Computed values

With HISS, we obtain for interstitial Fe in α-Al2O3 (space group R-3c) (net spin 2 μB at charge +4 and 1 μB at charge +3) (remark: an unsure charge correction; such values missed their lab check) a vertical transition energy for radiative electron capture, initial charge state +4 of 7.96 eV and a vertical photoionisation energy for hole release from charge state +4 of 1.49 eV.
Calculations on a surface Al atom (bonded to 3 N, and to Si of the adsorbate; 0.1 Å above the adsorbate-free surface's top heavy atom) beside the adsorbed product of the step Si2Cl6 → SiCl3* + SiCl3* (SiCl3 = trichlorosilyl) on bare AlN(10-10) surface (adsorbed at an areal density of 1.08/nm²) with PBEsol ΔSCF on r2SCAN+rVV10 geometries (remark: its lab check passed, but had no case like this; its calibration, in a metal, may not carry over; the product may have lower forms) yield an Al 2p3/2 BE (vs. E_vac of the adsorbate-free surface, one-point calibration to experiment) of 78.69 eV.